First-principles data

Ir2Cu3Al3 [P3m1], (0001) biaxial strain, ε = +0.5% by GGA-PBEsol -> volume 14.2 Å³/atom
Ag2SbGaSe4 [Ama2] by WC -> computed band gap 0.00 eV